Computed values

| Compound | Space group | System | Theory | Remark | Result |
|---|---|---|---|---|---|
| amorphous InGaZnO4 of low density (5.53 g/cm³) | - | O atom (bonded to 1 In, 1 Ga and 1 Zn at 1.85 to 2.10 Å), defect-free, quenched sample 4 | r2SCAN meta-GGA | such values missed their lab check; a learned potential made the glass | ¹⁷O quadrupolar coupling constant C_Q 4.90 MHz; quadrupole asymmetry parameter η 0.36 |
| C atom at the [1-210]-axis symmetric tilt grain boundary on the (10-12) plane of hcp Ru | - | energetically preferred site, 0.69 nm² of boundary area per solute atom | r2SCAN meta-GGA | - | r<sub>min</sub>(C–Ru) measured from the solute 1.99 angstrom; net Bader charge of the C solute -0.86 e; site volume of the C solute from Voronoi tessellation 9.1 Å^3 |
| tetragonal HfO<sub>2</sub>:Ti (P42/nmc, Ti at 12.5% of cations) | - | film constrained in plane to the (111) net of the polar phase, biaxially strained by 0%, own lowest-energy orientation, alloy modeled by one Hf<sub>28</sub>Ti<sub>4</sub>O<sub>64</sub> SQS | HSE06 on r2SCAN+rVV10 geometries | not checked against measurements; the tetragonal cell is distorted, and is tetragonal only on average | calculated E<sub>gap</sub> (counting any defect levels) 4.98 eV |
| AlSc | Pm-3m | one O atom captured by the Al monovacancy | r2SCAN+rVV10 on rescaled r2SCAN geometries | not checked against measurements | log10 of the vacancy concentration per host atom required to trap 50% of the O at 100 °C -8.9; log10 of the vacancy concentration per host atom required to trap 50% of the O at 400 °C -5.1; log10 of the vacancy concentration per host atom required to trap 50% of the O at 800 °C -3.4 |
| L21 AlPd<sub>2</sub>Sc | - | relaxed using the r2SCAN functional | HSE06 + Boltzmann transport with a constant mean free path | not checked against measurements; the lattice has imaginary phonons at 295 K in one or more functionals | relative resistivity change in a transverse magnetic field (orbital effect, averaged over three axes, B times mean free path of 100 T nm) 0.86 %; relative resistivity change in a transverse magnetic field (orbital effect, averaged over three axes, B times mean free path of 1000 T nm) 26 %; orbital LMR at B × MFP = 100 T nm (mean of three axes) 0.25 %; orbital LMR at B × MFP = 1000 T nm (mean of three axes) 6.9 % |
| borosilicate glass (4 B : 15 Si) with a single Co interstitial | - | q = 0, mean over supercells | DD-PBE0 on r2SCAN geometries | not checked against measurements; the glass is a bond-switching model; an electronic state is unsure | diffusion barrier for 10 Å of travel starting at the global-minimum site 1.39 eV |
| amorphous WO3 with 4.1 OH per nm² (a model of tungsten's native oxide) | - | reaction C3H9Si* + H2 → C3H10Si + H* at a full inhibitor layer of (dimethylamino)trimethylsilane (bound by SiMe3(NMe2) + H* → SiC3H9* + C2H7N; 2.7 per nm²), 1.46 nm² cell, gas at 10 Pa | transition-state theory on r2SCAN+rVV10 | this method missed its lab check on layers' densities and losses; a higher saddle may lie on the way; one patch of a glass that a learned potential made | Arrhenius parameter E<sub>a</sub> for the rate constant from the adsorbed state at 250 °C 2.32 eV; log10 of the forward prefactor in s⁻¹ at 250 °C, with the adsorbed state as the initial state 11.0; log10 k<sub>fwd</sub> (k<sub>fwd</sub> in s⁻¹, adsorbed reactant) at 250 °C -11.3; log10(k<sub>rev</sub>/s⁻¹) at 250 °C 2.2; log10 of the reaction probability per impingement at T = 250 °C -24.4 |
| the reaction MoI4(g) + 3/2 Si2H6(g) → MoSi2(s) + SiI4(g) + 9/2 H2(g) | - | - | rev-vdW-DF2 | this method missed its lab check, putting depositions too far uphill | ΔE<sub>elec</sub> of reaction -3.70 eV; ΔG<sub>rxn</sub> (200 °C, each gas at 1 bar) -5.00 eV; ΔG<sub>rxn</sub> (300 °C, each gas at 1 bar) -5.24 eV; ΔG<sub>rxn</sub> (400 °C, each gas at 1 bar) -5.48 eV |
| hydroxylated monoclinic ZrO2(-111), with 4.5 bridging OH per nm² | - | Ru atom (bonded to 4 O, and to 2 O of the surface) of intact adsorbed RuO4, coverage 0.75 per nm² | r2SCAN+rVV10 | a bond of the surface opens | d<sub>min</sub>(Ru–O) 1.69 angstrom; length of the longest ruthenium–oxygen bond 1.79 angstrom; min. Ru-O bond length (to surface) 2.12 angstrom; longest Ru–O bond length to the surface 2.24 angstrom; height above the topmost non-hydrogen atom of the adsorbate-free surface 1.2 angstrom |
| AsGeSe | Pnna | Al in an interstitial position (Al<sub>i</sub>), best-case growth conditions for incorporation, μ_Al = -1.73 eV with the elemental standard state as zero | r2SCAN+rVV10 with HSE06 band edges | a lower state may be missing; not checked against measurements | defect formation energy of the +2 charge state for E<sub>F</sub> at the valence band edge 1.22 eV; defect formation energy of the +1 charge state for E<sub>F</sub> at the valence band edge 2.05 eV; defect formation energy of the 0 charge state for E<sub>F</sub> at the valence band edge 3.56 eV; defect formation energy of the -1 charge state for E<sub>F</sub> at the valence band edge 5.05 eV; defect formation energy of the -2 charge state for E<sub>F</sub> at the valence band edge 7.51 eV; formation energy with the Fermi level at midgap 3.18 eV |
| Ba<sub>3</sub>Sn<sub>5</sub> | Cmcm | geometry optimized at the r²SCAN level, axis convention b < a < c | HSE06 + Boltzmann transport with a constant relaxation time | the same calculation in r2SCAN missed its lab check on Hall coefficients for a constant mean free path | weak-field ordinary Hall coefficient at 295 K with the magnetic field along the a axis 8.89 ×10⁻¹⁰ m³/C; low-field ordinary Hall constant at 295 K for a field applied along the b direction (positive if hole-like) 12.8 ×10⁻¹⁰ m³/C; 295 K low-field ordinary Hall coefficient (B along c, electrons negative, holes positive) -3.95 ×10⁻¹⁰ m³/C; orientationally averaged weak-field ordinary Hall coefficient at 295 K 5.91 ×10⁻¹⁰ m³/C |
| reaction AlH3(N(CH3)3)* → AlH2(N(CH3)3)* + H* on Al/Sc-terminated Al3Sc(111) precovered with 16.4 Al per nm² | - | slab cell with a surface area of 1.16 nm² | RPBE//rev-vdW-DF2 | the surface itself rearranges; the barrier may be too high, as the path starts above the reactants' lowest state | activation energy (E<sub>a</sub>) relative to the adsorbed reactant state 0.56 eV |
| amorphous In-Ga-Zn oxide (In:Ga:Zn = 2:1:1) | - | O atom (bonded to 2 In and 1 Ga; 2.96 Å from the defect) at an O vacancy holding one H (charge +1; as H on metal; the missing O was bonded to 3 In and 1 Ga; nearest metals In at 2.0 Å, Ga at 2.0 Å, In at 2.7 Å, In at 3.3 Å and Ga at 3.6 Å) | LAK on r2SCAN geometries | such values missed their lab check; a learned potential made the glass | ¹⁷O quadrupolar coupling constant C_Q 4.05 MHz |
| gas-phase reaction PdMe2(PMe3)2 → PdMe2(PMe3) + PMe3 | - | - | a collision-limit estimate on CCSD(T)//PBE0-D3(BJ) | not checked against measurements | log₁₀ of the upper-bound high-pressure-limit rate coefficient in s⁻¹ at 200 °C 4.0; log₁₀ of the upper-bound high-pressure-limit rate coefficient in s⁻¹ at 300 °C 6.8; log₁₀ of the upper-bound high-pressure-limit rate coefficient in s⁻¹ at 400 °C 8.7 |
| clean Si(100)-p(2×2) with buckled dimers | - | Hf atom (bonded to 4 Cl, and to 2 Si of the surface) of intact adsorbed HfCl4, areal coverage of 0.85 per square nanometer | HSE06 ΔSCF on r2SCAN+rVV10 geometries | its lab check passed, but had no case like this; its calibration, in a metal, may not carry over; at best metastable, as a reacted form is lower; less sure, as electrons probably drifted into a level that the hole pulls down; less sure for a transition metal in a compound | Hf 4f7/2 core ionization energy (relative to the vacuum level of the surface with no adsorbate, calibrated using one experimental peak) 22.24 eV |
| TiN (100), bare | - | reaction pyrrole → C4H4N* + H* (by C-H scission, with the H going to the surface's N), 1.16 nm² periodic slab, gas held at 10 Pa | transition-state theory on rev-vdW-DF2//r2SCAN+rVV10 | this method missed its lab check on sticking probabilities; its electronic state is in doubt; the product can fall back, so it assumes a further step that takes 1 s; with estimated vibrations | log10 of the net rate per site in s⁻¹ at 150 °C, for this reaction in the absence of competing ones -18.3; log10 of the net rate per site in s⁻¹ at 250 °C, for this reaction in the absence of competing ones -17.2; log10 of the net rate per site in s⁻¹ at 350 °C, for this reaction in the absence of competing ones -16.4; log10 of the net rate per site in s⁻¹ at 450 °C, for this reaction in the absence of competing ones -15.9 |
| CH<sub>2</sub>N surface species on a NbSi<sub>2</sub>(10-12) slab with silicon termination | - | - | optB88-vdW//rev-vdW-DF2 | the same calculation in rev-vdW-DF2 missed its lab check; the surface itself rearranges | E<sub>f</sub> [CH<sub>4</sub>(g)/NH<sub>3</sub>(g)/H<sub>2</sub>(g) reference] 0.44 eV |
| anatase TiO2 with 1 Sc for Ti and 1 V for Ti in 8 formula units | - | lowest arrangement found, stress-free, space group P-42m, the ideal anatase cell's axes a ≤ b, single domain at 0 K and fixed strain | r2SCAN+rVV10 with PBEsol's Born charges and ε∞ | this method missed its lab check | isotropic average of the static dielectric tensor 49.1; static dielectric constant along a 58.1; static dielectric tensor component ε<sub>bb</sub> 58.1; static dielectric constant along c 31.0 |
| an O vacancy in a stack of monoclinic HfO2(001) between TaN(001) electrodes | - | 8.9 Å from the electrode's outer plane at interface 2, in the monoclinic HfO2, at a site bonded to 3 Hf, 7.5×10¹³ per cm² | r2SCAN meta-GGA | one site in one model; not checked against measurements | E<sub>form</sub> (E<sub>F</sub> = electrode Fermi level, μ referenced to molecular O<sub>2</sub>) 6.76 eV; scavenging energy for moving this site's O to an interstitial site inside the electrode (negative = favourable) 4.46 eV; O scavenging energy with this site's O substituting at an already empty N site in the electrode (negative = energy gain) 4.05 eV; O transfer energy from this site to the nearer interface (negative = favourable) 0.78 eV |
| SiF(CH<sub>3</sub>)<sub>2</sub>(ads) → SiFCH<sub>3</sub>(ads) + CH<sub>3</sub>(ads) on W(110) | - | - | rev-vdW-DF2 | not checked against measurements | surface reaction energy ΔE, each adsorbate in its own cell -0.44 eV |
| IrSn4 | Ccce | r2SCAN structure, axes c < a < b | r2SCAN + SOC + Boltzmann transport with a constant mean free path | the same calculation in r2SCAN missed its lab check | apparent carrier concentration from the magnitude of the mean Hall coefficient at 295 K 1.92 ×10²² cm⁻³; μ<sub>H</sub>/λ at 295 K (mean free path λ in nm) 1.55 cm2/V·s |
| gas-phase reaction GeMe3(OiPr) → GeMe3 + OiPr | - | - | CCSD(T)//PBE0-D3(BJ) | not checked against measurements | bond strength as the dissociation enthalpy at T = 298 K 407.1 kJ mol⁻¹ |
| the reaction Al(CH3CH(CH2)CH3)2(Cp)* → Al(CH3CH(CH2)CH3)(Cp)* + CH3CH(CH2)CH3* on Al-terminated γ-TiAl(110) | - | - | optB88-vdW//rev-vdW-DF2 | the same calculation in rev-vdW-DF2 missed its lab check; the saddle has no imaginary mode on a rigid slab | activation energy (E<sub>a</sub>) relative to the adsorbed reactant state 0.04 eV; transition-state energy relative to the gas-phase reactant -0.92 eV |
| anatase TiO<sub>2</sub> with 1 Ti replaced by Ge in a supercell of 8 formula units | - | stress-free P-42m crystal, ideal anatase frame, a no longer than b | r2SCAN+rVV10 | not checked against measurements | unit-cell edge length a 3.757 angstrom; length of lattice vector b 3.757 angstrom; c lattice parameter 9.538 angstrom; formula unit volume V<sub>fu</sub> 33.66 Å^3 |